Simulation summary

[DFT (PBEsol)] ordered Ga0.5Al1.5O3 [Cm, No. 8]: harmonic mean of the directional hole effective masses = 0.756 m0
[DFT (PBE)] CsPbFBr2 [P4/mmm], -2.25% uniaxial strain along [110]: harmonic mean of the directional hole effective masses = 0.228 m0, energy relative to the unstrained structure = 1.069 meV per atom, σ_uniaxial (tensile > 0) = -0.392 GPa